First-principles data

| crystal | space group | method | result |
|---|---|---|---|
| antiperovskite La3NSn | - | r²SCAN | density 6.83 g/cm³; energy above competing phases -39 meV/atom; cohesive energy 5.11 eV/atom; states at Fermi level 0.63 per eV per atom |
| ScOBr (scandium oxide bromide) | #129 | r2SCAN+D4 | density 4.29 g/cm³; energy above competing phases 42 meV/atom |